DFT results

Calculations on C14 Ti2Ni3Si with r2SCAN yield a G of 107 GPa and a Young's modulus of 272 GPa.

With r2SCAN, we obtain for Li2Ti3Bi2Te2 [P-3m1] a B_0 of 51 GPa.

With r2SCAN, we obtain for Ni3Mo2N4 [Pc] a volume per atom of 10.9 Å3/atom.

With derived from r2SCAN and from the RPA on formation and cohesion (on r2SCAN's orbitals), we obtain for SrMnO4 [I41/a] a RPA formation energy minus that of the density functional of 0.11 eV atom⁻¹.

Calculations on CaSnN2 [I-42d] with r2SCAN+rVV10 yield a structural energy difference, α-NaFeO2-type minus given structure of -75 meV atom⁻¹.

Calculations on CaIr3 [P6_3/mmc] with r2SCAN yield an E_form of -0.32 eV atom⁻¹.

Calculations on Zr2Ti6Mn6Fe9Be [R-3m] with r2SCAN yield a site magnetic moment (max.) of 2.76 μB, a saturation magnetization of 0.89 T and a Fermi-level spin polarization magnitude of 10 %.

Calculations on TeSe2 [C2] with HSE06, with r2SCAN's spin-orbit correction yield a calculated band-gap energy (E_g) in the PV cell of 1.08 eV.

With the RPA on a reaction (on r2SCAN's orbitals, with some energies from r2SCAN), we obtain for L21 Co2FeSi (reaction: uptake_S) (remark: with the correction of another form of a product) an energy released on reaction with solid S (RPA) of 0.76 eV per S atom.

Calculations on InC [F-43m] with r2SCAN+rVV10 yield a calculated electronic band gap of 0.00 eV.

Calculations on W4Zn3 [Fmmm] with r2SCAN yield a theoretical density of 14.51 g/cm3, a ΔE vs. competing phases of 105 meV atom⁻¹, a crystal binding energy relative to isolated atoms of 5.08 eV atom⁻¹ and a D(E_F) of 0.28 per eV per atom.

With PBEsol+DMFT at 600 K with a fixed double counting, paramagnetic, we obtain for V3CoNi2Si3 [P2_1/c] an energy gap from paramagnetic DMFT of 0.0 eV, a DMFT mass enhancement 1/Z of 1.45, a DMFT electronic specific heat coefficient per formula unit of 25.7 mJ/(mol K²), a highest DMFT-calculated instantaneous local moment along the quantization axis of 1.97 μB and a largest long-lived local moment along one axis in paramagnetic DMFT of 0.47 μB.

With r2SCAN, we obtain for Mg2CoCu3 [P-43m] (remark: the magnetic order is undecided) a site magnetic moment (max.) of 1.84 μB, a saturation magnetization of 0.00 T, a Fermi-level spin polarization magnitude of 0.00 % and a lowest energy among non-FM spin configurations, referenced to FM of -3.1 meV per magnetic atom.

Calculations on Sr4Mg3 [I4/mmm] with r2SCAN yield an energy release (−ΔE) on reactive uptake of N2 of 4.20 eV per molecule and a first-step N2 uptake by mass of 6.6 %.

Calculations on Sc2Ir2B [C2/c] with r2SCAN yield a calculated electronic band gap of 0.00 eV.

Calculations on NaOsO3 [R-3] with r2SCAN yield a volume per atom of 12.5 Å3/atom.

With the learned potential PET-MAD, at its own relaxed structure and not DFT's, we obtain for BiAl3Te6 [C2] a MLIP-relaxed volume of 33.96 Å3/atom, a formation energy ΔE_f with structures relaxed and evaluated by a machine-learned interatomic potential of -0.439 eV atom⁻¹ and a ML-potential decomposition energy (negative if stable, all structures relaxed with the same potential) of 67 meV atom⁻¹.

With r2SCAN+rVV10, we obtain for La2PdSiO6 [P21/c] a volume per atom of 14.1 Å3/atom.

Calculations on Cs5Ag5ZnAs4 [P2/m] with r2SCAN yield a theoretical density of 4.86 g/cm3, a ΔE vs. competing phases of 15 meV atom⁻¹ and a crystal binding energy relative to isolated atoms of 2.47 eV atom⁻¹.

With r2SCAN, we obtain for the (201) surface of Mn2Al5 [P4/mbm] a surface formation energy of 1.51 J m-2.

With DFT (r2SCAN), we obtain for KMn4F12 [R-3] (start: r²SCAN) a r²SCAN bandgap before the G₀W₀ correction of 0.63 eV.

Calculations on Cd3BeTe4 [Pmn2_1] with HSE06 yield a calculated minimum direct band gap of 2.01 eV, a theoretical density of 5.64 g/cm3 and a ΔE vs. competing phases of 21 meV atom⁻¹.

With r2SCAN, we obtain for LaZnO2 [P-3m1] a theoretical density of 5.02 g/cm3, a ΔE vs. competing phases of 150 meV atom⁻¹ and a crystal binding energy relative to isolated atoms of 5.33 eV atom⁻¹.

Calculations on CaZr3P4 [R-3m] with the RPA on formation and cohesion (on r2SCAN's orbitals) (remark: from hcp Zr) yield a RPA energy of formation ΔE_f of -1.43 eV atom⁻¹.

Calculations on Sr3La2Sb4 [P2_1/c] with r2SCAN yield a volume per atom of 35.2 Å3/atom.

With r2SCAN+U, we obtain for VO [Pmmn] a net magnetic moment μ of 0.00 μB/atom.

Calculations on TiV3N4 [Cmmm] (spin-paired calculation) with r2SCAN yield a B_0 of 326 GPa.

Calculations on Li2Mn4GeSbN2 [P4/mmm] with r2SCAN yield an energy of the lowest non-altermagnetic order relative to the lowest altermagnetic order of -2.5 meV per magnetic atom.

Calculations on Ge2TaSe4 [P3m1] with r2SCAN+rVV10 yield a volume per atom of 22.5 Å3/atom.

With r2SCAN, we obtain for CuTiSe2 [Cm] (remark: the magnetic order is undecided) a site magnetic moment (max.) of 0.75 μB, a saturation magnetization of 0.00 T, a Fermi-level spin polarization magnitude of 0.00 % and a lowest energy among non-FM spin configurations, referenced to FM of -1 meV per magnetic atom.

With r2SCAN+rVV10, we obtain for AgBi3 [P-1] a volume per atom of 30.5 Å3/atom.

With HSE06, we obtain for AuIrO2 [R-3m] a calculated minimum direct band gap of 2.87 eV.